When F⁻-induced scission of the Si-Br bond of the halogen-etched Si model cluster Si(SiH3)3-Br in water (1 further explicit water, etchant at 1 mol/L, associative path) is calculated with DLPNO-CCSD(T)/CBS//B3LYP-D4 plus ωB97M-V/SMD solvation (remark: this method missed its lab check; no saddle was found, so a constrained structure stands in for it; with so few waters the separated reactants lie too high, so the etchant seems too reactive), the G_rel(TS2) at 25 °C (Si–Br bond rupture, isolated reactants = 0) is -73.3 kJ mol⁻¹.